bare Rh(111), surface Rh atom (bonded to 9 Rh, and to Ti of the adsorbate; 0.1 Å above the adsorbate-free surface's top heavy atom) beside reacted TiI4 (split into I3Ti (on Rh) and I (on Rh)), coverage 1.01 per nm² by r2SCAN+rVV10 (remark: other products may be lower) -> length of the shortest rhodium–rhodium bond 2.64 Å, upper end of the Rh–Rh bond-length range 2.78 Å, length of the Rh-Ti bond to the adsorbed species 2.22 Å